VSiTe (P4/nmm) | r2SCAN+D3(BJ) | lattice constant a 3.429 Å | lattice constant c 9.575 Å
Cu₂GeS₃ (Imm2), lead on the germanium site (Pb_Ge), 1-in-5 replacement | DFT-LDA | density of states within about 0.4 eV of the Fermi level 0.260 states/eV per atom